DFT results

Q: What does r²SCAN+rVV10 give for RuCp2 adsorbed on α-cristobalite SiO2(101) with 4.9 Si-CH3 per nm² (coverage 0.61 per nm², intact) (remark: not checked against measurements)?
A: The adsorption energy (negative if bound) is -0.56 eV.

Q: What does r²SCAN ΔSCF on r²SCAN+rVV10 geometries give for a surface Ru atom (bonded to H and 9 Ru; level with the adsorbate-free surface's top heavy atom; one of 2 alike) beside the adsorbed product of the step EtSH → SEt* + H* (EtSH dissociates at a bond to H) on bare Ru(0001) (coverage 0.99 per nm²) (remark: its lab check passed, but had no case like this; the product may have lower forms)?
A: The ruthenium 3d5/2 electron binding energy below the Fermi level after calibration against a single experimental peak is 279.68 eV, the ruthenium 3d5/2 core-electron binding energy shift (ΔCEBE) from the same level in the substrate is -0.31 eV, the initial-state Ru 3d5/2 chemical shift referenced to the substrate signal is -0.24 eV and the final-state (screening) contribution to the Ru 3d5/2 binding energy shift from the substrate line is -0.07 eV.